NbAu (space group Pm-3m) by r2SCAN (remark: doubtful: it includes the strain energy of another functional's geometry) => mixing energy relative to Nb and Au in the Im-3m structure 118.0 meV per atom
Au<sub>3</sub>Nb (space group Fm-3m) by PBE (remark: doubtful: the cell and its end members may not have kept one structure) => mixing energy relative to Nb and Au in the Im-3m structure -48.98 meV per atom